At the r2SCAN+D3(BJ)-ATM level, the (100) surface plane of tetragonal YInV2O8 (space group I-4m2) (3.5 Å film) shows an E_surf of 0.82 J/m^2.

According to optPBE-vdW, the (100) surface plane of tetragonal Rh2AgGa2 (space group P4/mbm) (10.6 Å film) (remark: doubtful: it includes the strain energy of another functional's geometry) has an E_surf of 1.66 J/m^2.

According to DFT-LDA, the (110) surface plane of tetragonal YZrCo2 (space group P4/mmm) (4.5 Å film) (remark: doubtful: it includes the strain energy of another functional's geometry) has an E_surf of 1.45 J/m^2.

At the SG4 level, the (100) surface of ZrRhAg2 (space group I4/mmm) (3.8 Å film) shows an E_surf of 1.82 J/m^2.

According to GGA-PBEsol, the (100) surface of Rh2Pd13 (space group P-1) (9.0 Å film) has an E_surf of 2.09 J/m^2.

According to r2SCAN meta-GGA, the (100) surface plane of orthorhombic SnGeSSe (space group Pmmn) (9.9 Å film) (remark: doubtful: it includes the strain energy of another functional's geometry) has an E_surf of 0.35 J/m^2.

At the PET-OMat-S (machine-learned potential) level, the (100) surface of Co2Ni (space group I4/mmm) (3.7 Å film) shows an E_surf of 2.49 J/m^2.

At the r2SCAN+rVV10 level, the (110) surface plane of cubic BaF2 (space group Fm-3m) (10.9 Å film) shows an E_surf of 0.60 J/m^2. Measurements on BaF2 (fluorite, Fm-3m) find a surface energy of 0.28 J/m² (controlled cleavage).

According to HSE06 hybrid DFT, the (100) surface plane of tetragonal LaRhNiSnAs (space group P4/nmm) (6.4 Å film) (remark: doubtful: it includes the strain energy of another functional's geometry) has an E_surf of 1.16 J/m^2.

According to mBEEF, the (100) surface plane of monoclinic MgPbS2 (space group C2/m) (14.0 Å film) (remark: doubtful: it includes the strain energy of another functional's geometry) has an E_surf of 0.14 J/m^2.

According to HSE06 hybrid DFT, the (100) surface plane of orthorhombic Mg4Sn3 (space group Immm) (4.9 Å film) (remark: doubtful: it includes the strain energy of another functional's geometry) has an E_surf of 0.64 J/m^2.

At the GGA-PBEsol level, the (100) surface plane of monoclinic CdC4N2H4Cl2 (space group C2/m) (5.8 Å film) shows an E_surf of 0.06 J/m^2.

At the optB88-vdW level, the (001) surface plane of tetragonal La2IrRhB2N2 (space group P-4m2) (22.5 Å film) (remark: doubtful: it includes the strain energy of another functional's geometry) shows an E_surf of 1.21 J/m^2.

At the r2SCAN+D3(BJ) level, the (001) surface of MgIn2 (space group C2/c) (6.9 Å film) (remark: doubtful: it includes the strain energy of another functional's geometry) shows an E_surf of 0.81 J/m^2.

According to GGA-PBEsol, the (10-10) surface plane of hexagonal WNi2 (space group P6/mmm) (10.5 Å film) has an E_surf of 3.06 J/m^2.

According to HSE06 hybrid DFT, the (110) surface of MgScRhZn (space group F-43m) (11.3 Å film) (remark: doubtful: it includes the strain energy of another functional's geometry) has an E_surf of 1.27 J/m^2.

According to HSE06 hybrid DFT, the (001) surface of ZrTaSi (space group I4/mmm) (21.9 Å film) (remark: doubtful: it includes the strain energy of another functional's geometry) has an E_surf of 1.94 J/m^2.

At the DFT-LDA level, the (101) surface plane of tetragonal Rb4SSe (space group P4/mmm) (18.0 Å film) (remark: doubtful: it includes the strain energy of another functional's geometry) shows an E_surf of 0.21 J/m^2.

According to WC, the (001) surface plane of monoclinic Sr5Ca2 (space group C2/c) (5.3 Å film) (remark: doubtful: it includes the strain energy of another functional's geometry) has an E_surf of 0.65 J/m^2.

At the SevenNet-0 (machine-learned potential) level, the (010) surface of Y3RhPd2InSn2 (space group Amm2) (19.9 Å film) shows an E_surf of 0.96 J/m^2.

At the BLYP level, the (11-20) surface of RuNi2Cu (space group R3m) (6.4 Å film) (remark: doubtful: it includes the strain energy of another functional's geometry) shows an E_surf of 1.71 J/m^2.

At the BEEF-vdW level, the (100) surface plane of tetragonal SrPt2ZnGe (space group I-4m2) (10.8 Å film) (remark: doubtful: it includes the strain energy of another functional's geometry) shows an E_surf of 0.87 J/m^2.

According to r2SCAN meta-GGA, the (010) surface plane of monoclinic AuCoS2 (space group P2/c) (9.9 Å film) has an E_surf of 0.71 J/m^2.

At the MACE-MPA-0 (machine-learned potential) level, the (110) surface plane of tetragonal Ba2SrZn (space group P4mm) (8.5 Å film) shows an E_surf of 0.32 J/m^2.